DFT results

Formula, Symmetry, Case, Method, Remark, Electron effective mass [m_e]
SnC3O8, Cmmm, -, DFT-PBE, doubtful: the gap is so narrow that the bands may be inverted, 0.45
Al3B5P8, Pmm2, -, DFT (LDA), -, 0.28
cubic spinel CdIn2O4, -, -, DFT-PBE, -, 0.16
Al2O3, R3m, biaxially strained by -3% in the (0001) plane, DFT-r2SCAN, -, 0.41
Bi3AlO6, R3, -, DFT-PBEsol, doubtful, 1.42
K3TaO8, I-42m, +1.5% biaxial strain in the (001) plane, DFT (LDA), -, 1.43
Ca2SrP2O8, R-3m, uniaxial strain ε = +3.6% along [0001], DFT-r2SCAN, -, 1.59
TiSi3O8, P-4m2, -, PBEsol+D3(BJ)-ATM, doubtful, 3.33
ZnSiO3, Cm, -, DFT-PBEsol, -, 0.33
CaH12O6Br2, P321, -, DFT-PBEsol, -, 0.40
TeBr2, P4_2/mnm, -, GLLB-SC, -, 0.53
InGaSc2N4, R3m, -, DFT-PBE, -, 0.20